4H-SiC in P63mc, Ge on Si's site next to vanadium (V, which isn't a vacancy) on Si's site, 4H polytype, charge +1, on the Si site with 4 C at 1.89 to 1.90 Å and the Si site with 4 C at 1.88 to 1.89 Å, atom: V with 4 C at 1.92 Å, part of the defect; PBEsol ΔSCF on r²SCAN geometries (remark: such values missed their lab check, which had only other elements; less sure, as charge may have moved towards the hole); core-level V 2p binding-energy shift (relative to vanadium (V, which isn't a vacancy) on Si's site at charge +1): -0.03 eV
6-cation-layer rutile (P42/mnm) SnO$_{2}$(100) slab in vacuum, 2×1 slab, both faces treated alike, 1 × (2 N substituting 3 O) per face, per 30 Å² cell; r²SCAN+rVV10 (remark: not checked against measurements; the k-mesh can miss a band edge); electron affinity (from the bulk band edge, mean of both faces): 5.17 eV
a single Co adatom on one layer of pseudomorphic Cu on Pt(111); r²SCAN+rVV10 (remark: it's partly embedded in the top layer; the added element's arrangement is assumed); distance to the nearest Cu atom (at its lowest site): 2.32 Å; height above the clean surface's outermost atom (at its lowest site): 0.94 Å; Bader charge (at its lowest site): 0.27 e; magnitude of its Hirshfeld spin moment (at its lowest site): 2.24 μB
(101)-oriented alpha-cristobalite SiO$_{2}$ with a silanol number of 4.9 OH/nm2 (all single silanols), reaction Zr-O-H* + Zr(NMe2)4 → Zr-O-Zr(NMe2)3* + HNMe2 (next cycle's ligand exchange; following O-H* + ZrCl4 → O-ZrCl3* + HCl and then O-ZrCl3* + H2O → O-ZrCl2(OH)* + HCl and then O-ZrCl2(OH)* + H2O → O-ZrCl(OH)2* + HCl and then O-ZrCl(OH)2* + H2O → O-Zr(OH)3* + HCl; the grafted Zr is bonded to one O and one OH of the surface), periodic cell with a 1.63 nm² cross section; r²SCAN+rVV10; highest occupied level of the slab (after the step, with any gaseous product gone, relative to vacuum): -4.92 eV; lowest unoccupied level of the slab (after the step, with any gaseous product gone, relative to vacuum): -1.51 eV; change in the cell's outward dipole (after the step, with any gaseous product gone, from the surface before the step): 0.06 e Å
anatase TiO$_{2}$ (I41/amd) with a 3.12% W fraction on the Ti sublattice (9.1×10²⁰ cm⁻³), regularly spaced neutral dopants, constrained to the pristine r2SCAN cell, no SO coupling; r2SCAN meta-GGA (remark: not checked against measurements); band velocity relative to the undoped band's (corrected for the array's band folding, at the Fermi surface): 0.97; spectral weight kept by the unfolded band (at the Fermi surface): 95 %; share of the band on W (at the Fermi surface): 9.2 %; share of the band on the replaced atom before doping (at the Fermi surface): 3.0 %
Si dangling bond (backed by three O) with added O near the interface of SiO2 on Si0.75Ge0.25(110) strained to Si, a-SiO$_{2}$ side of interface 2, d = 4.3 Å; HSE06 hybrid DFT (remark: one site in one model; this method missed its lab check); isotropic O-17 hyperfine coupling of the atom with the most spin (charge state 0): -36.4 MHz
Al2O3 on Al0.25Ga0.75N(0001), N dangling bond (backed by three Al) (charge +1; spin moment 2 μB; 1.3 Å into the Al0.25Ga0.75N from the interface at the N face (000-1) of Al0.25Ga0.75N; nearest its centre are N at 0.0 Å, Al at 1.9 Å and Al at 1.9 Å) in a stack; PBEsol on HSE06 geometries (remark: atoms' shifts narrowly missed their lab check; one small model of the interface; the glass has partly ordered); initial-state N 1s binding-energy shift caused by the defect (one atom 3.2 Å from the defect's centre, the 3rd highest in value of 3 sorts there): 0.20 eV; initial-state N 1s binding-energy shift caused by the defect (mean over 2 atoms 3.2 Å from the defect's centre, the 2nd highest in value of 3 sorts there): 0.30 eV; initial-state N 1s binding-energy shift caused by the defect (one atom 3.2 Å from the defect's centre, the highest in value of 3 sorts there): 1.23 eV; initial-state O 1s binding-energy shift caused by the defect (one atom 3.3 Å from the defect's centre): 0.13 eV; initial-state O 1s binding-energy shift caused by the defect (one atom 3.5 Å from the defect's centre): 0.17 eV; initial-state O 1s binding-energy shift caused by the defect (one atom 3.6 Å from the defect's centre): 0.81 eV
a-SiBCN (8 at.% H, Si$_{28}$B$_{24}$N$_{54}$C$_{8}$H$_{10}$ supercell), one Xe atom, lowest-energy solute site in one amorphous cell, centred 3.09 Å from the nearest atom of the solute-free host, minimum solute–host separation r(Xe–H) = 3.10 Å; r²SCAN+rVV10 (remark: not checked against measurements; the glass is a bond-switching model); solution energy (from the free gas, negative if bound): -0.55 eV; zero-point correction to the solution energy: 0.01 eV
dissociation of adsorbed SiHCl$_{3}$ into SiCl$_{3}$* and H* on Ni-terminated δ-Ni$_{2}$Si(100) (lattice parameters b < a < c) bearing 13.4 Si atoms per nm², simulation cell of 1.05 nm² in the surface plane; RPBE//rev-vdW-DF2 (remark: the surface itself rearranges); reverse activation barrier from the separately adsorbed products: 1.84 eV; energy of the transition state relative to the gas-phase reactant: 0.85 eV
amorphous phase of In-Ga-Zn-O with 5:1:3 cation stoichiometry, O atom (bonded to 3 In and 1 Zn; 3.68 Å from the defect) at an O vacancy holding one H (charge +1; as H on metal; the missing O was bonded to 4 In; nearest metals In at 2.0 Å, In at 2.0 Å, In at 2.3 Å, In at 3.6 Å and In at 3.6 Å); r2SCAN meta-GGA (remark: not checked against measurements; a learned potential made the glass; without the cell's charged background, about 0.2 eV higher per unit of positive charge; with the core hole its sign may differ); initial-state O 1s binding-energy shift (relative to its element's mean in the defect-free film): 0.06 eV; initial-state O 1s binding-energy shift (relative to the same atom without the defect): 0.05 eV
hydroxylated β-Ga$_{2}$O$_{3}$(010) surface with 5.8 terminal and 5.8 bridging OH groups per nm², C atom (in C2H5O; bonded to 3 H and C) of the adsorbed product of the step OH* + EtOH → OEt* + H2O, adsorbate coverage of 0.73 per nm²; PBEsol ΔSCF on r²SCAN+rVV10 geometries (remark: not checked against measurements; the product may have lower forms); core-level C 1s binding-energy shift (relative to C bonded to 3 H and C in gaseous EtOH): -1.17 eV
In-Zn-O in the amorphous phase (In:Zn at. ratio 2:1), O atom (bonded to 3 In and 1 Zn; 3.39 Å from the defect) at interstitial H (charge -1; as H on metal; nearest metals Zn at 1.7 Å, In at 1.9 Å, In at 2.7 Å, In at 3.1 Å and In at 3.2 Å); r2SCAN meta-GGA (remark: not checked against measurements; a learned potential made the glass; usually not the lowest form at this charge; without the cell's charged background, about 0.2 eV higher per unit of positive charge; with the core hole its sign may differ); initial-state O 1s binding-energy shift (relative to its element's mean in the defect-free film): -0.53 eV; initial-state O 1s binding-energy shift (relative to the same atom without the defect): -0.26 eV
bare Ag(111) surface, ordered monolayer of the thiol C6HF5S (R-SH → RS* + ½ H2, R = pentafluorophenyl); optB88-vdW on rev-vdW-DF2 geometries (remark: this kind of calculation missed its lab check; without the metal adatoms that real thiolates bind); packing density with the lowest energy per molecule (out of 2.78, 3.47 and 3.97): 3.47 molecules/nm²
ligand-exchange intermediate for PtF$_{6}$(g) + SiCl$_{4}$(g) → PtClF$_{5}$(g) + SiCl$_{3}$F(g), triplet, whose only reacting bonds are the old Pt-F and the new Si-F; ωB97X-D3(BJ); entropy at 298 K and 1 bar relative to the separated reactants: -106.5 J/(mol K); total Hirshfeld charge on the first reactant's atoms: -0.31 e; net spin population on the first reactant's atoms: 1.00
Ga vacancy near the interface of SiO$_{2}$ on the polar faces of Al$_{0.25}$Ga$_{0.75}$N, 0.8 Å into the Al0.25Ga0.75N from interface 1, the metal face, (0001), of Al0.25Ga0.75N against SiO2, at a site bonded to 3 N + 1 O; HISS (remark: one site in one model; includes a wider rearrangement of the stack; the same calculation in HSE06 missed its lab check); effective correlation energy U (charge +1): 0.53 eV
tetragonal P42/nmc phase of HfO$_{2}$ with Mg on 3.12% of the cation sublattice, 1.56% of O sites vacant for charge compensation and a further 1.56% vacant without compensation, fully relaxed Hf$_{31}$MgO$_{62}$ supercell, one special quasi-random structure; DFT-LDA (remark: not checked against measurements; the atoms moved further after the cell was relaxed, which leaves some stress); shortest edge of the pseudocubic cell: 5.004 Å; middle edge of the pseudocubic cell: 5.006 Å; longest edge of the pseudocubic cell: 5.095 Å
single Ag adatom on bare rutile TiO2(110); r²SCAN+rVV10 (remark: may depend on the cell and k-mesh; depends on the slab's thickness); distance to the nearest O atom (at its lowest site): 2.27 Å; height above the clean surface's outermost atom (at its lowest site): 1.34 Å; Bader charge (at its lowest site): 0.73 e; magnitude of its Hirshfeld spin moment (at its lowest site): 0.00 μB
ZnO (P63mc) at a doping level of 2.6×10²¹ cm⁻³ (6.25% substitution of Zn by Mn), regularly spaced neutral dopants, constrained to the pristine r2SCAN cell, no SO coupling; HSE06 on r²SCAN geometries (remark: not checked against measurements); band velocity relative to the undoped band's (corrected for the array's band folding, conduction band, at the level that one electron per dopant would reach): 1; spectral weight kept by the unfolded band (conduction band, at the level that one electron per dopant would reach): 99 %; share of the band on Mn (conduction band, at the level that one electron per dopant would reach): 1.8 %; share of the band on the replaced atom before doping (conduction band, at the level that one electron per dopant would reach): 2.7 %
Al(N(CH$_{3}$)$_{2}$)2Cp/NiAl(100) (Al-terminated); rev-vdW-DF2 (remark: an adsorbate's ring lies on the surface, and has nearly left its metal); zero-point energy change on adsorption: 0.02 eV; net Bader charge on the adsorbate: -2.97 e; work function change on adsorption (one adsorbate per 1.49 nm²): -0.65 eV; highest harmonic wavenumber of the adsorbate: 3043 cm-1
amorphous In-Ga-Zn oxide (In:Ga:Zn = 2:1:1), Ga atom (bonded to 5 O at 1.82 to 2.31 Å), defect-free, quenched sample 8; r²SCAN with semicore states (remark: such values missed their lab check; a learned potential made the glass); quadrupole coupling C_Q of ⁷¹Ga: -22.9 MHz
alpha-germanium, substitutional S atom, at the measured lattice, charge 0, C3v symmetry, atom: the defect's S, with 3 Ge as neighbours; r2SCAN meta-GGA (remark: the structure may be metastable in r2SCAN; may depend on the cell's size and k-points); on-site force constant (stiffest axis, with all other atoms held): 8.42 eV/Å²; on-site force constant (middle axis, with all other atoms held): 8.41 eV/Å²; on-site force constant (softest axis, with all other atoms held): 1.19 eV/Å²
gas-phase dissociative electron attachment e⁻ + Se(NEt2)(OH) → Se(OH)⁻ + NEt2; CCSD(T)//ωB97X-D3(BJ) (remark: not checked against measurements); thermochemical threshold energy at 0 K: 0.53 eV
wurtzite gallium nitride, B-Be pair (B$_{Ga}$–Be$_{i}$), charge +1, spin 1/2, about Cs symmetry, nucleus: Be with 3 N at 1.62 to 1.80 Å, 1 B at 1.89 Å and 3 Ga at 2.38 to 2.54 Å, part of the defect, 1.89 Å from the atom with the most spin; PBEsol on HSE06 geometries (remark: this charge is never the stable one); isotropic ⁹Be hyperfine coupling a: 0.21 MHz; axial ⁹Be hyperfine coupling b (A∥ = a + 2b): -0.64 MHz; quadrupole coupling eQVzz/h of ⁹Be: -1.19 MHz; net spin on the atom (in its Voronoi cell): 0.024 electrons
substrate-free ZrO$_{2}$ film 6 cation layers thick, cut parallel to the ($\bar{1}$11) plane of the monoclinic P21/c crystal, with 2 H2O taken up on each face, doped with 1 La for Zr and 1 interstitial H per 44 Å² cell, dopants in the second cation layer; LDA on r²SCAN+rVV10 geometries (remark: not checked against measurements); solution energy (taking up hexagonal La2O3 and H2O and giving off monoclinic ZrO2): 0.247 eV per La